{"formula": "CaLa4N4(100) surface", "sg": "No. 87", "case": "8.2 Å film", "xc": "r2SCAN+SOC", "work function Φ [eV]": 1.9}
{"formula": "Sc6SiS5(010) surface", "sg": "No. 12", "case": "5.5 Å film", "xc": "r2SCAN", "work function Φ [eV]": 2.8}